When silicon at an interstitial site (Siᵢ) in alpha-germanium selenide is calculated with r²SCAN+rVV10 (remark: this charge state isn't settled), the shortest Si–Se bond length, q = +4 is 2.28 Å, the shortest Si–Se bond length, q = +2 is 2.28 Å and the shortest Si–Se bond length, q = 0 is 2.27 Å.

When silicon at an interstitial site (Siᵢ) in cristobalite-like germanium diselenide in I-42d is calculated with r²SCAN+rVV10 (remark: this charge state isn't settled), the shortest Si–Se bond length, q = +4 is 2.36 Å.

We ran HSE06 on substitutional Si on the Mo site in freestanding 2H-MoSe₂ monolayer (remark: such sites, shapes and spins missed their lab check) and found that its nearest-neighbor Si–Se distance in charge state +1 is 2.34 Å, its Bader charge of the Si atom in charge state +1 is 1.74 e, its nearest-neighbor Si–Se distance in charge state 0 is 2.35 Å, its Bader charge of the Si atom in charge state 0 is 1.82 e, its spin magnetic moment per supercell, charge state -1 is 1 μB and its nearest-neighbor Si–Se distance in charge state -1 is 2.35 Å.

We ran DD-RSH-CAM on interstitial Si in monoclinic As2Se3 in P21/c and found that its shortest Si–Se bond length, q = +2 is 2.28 Å and its shortest Si–Se bond length, q = 0 is 2.29 Å.

We ran DD-RSH-CAM on interstitial Si in wurtzite CdSe in P63mc (remark: the guest may have taken a host atom's site) and found that its shortest Si–Se bond length, q = +4 is 2.27 Å.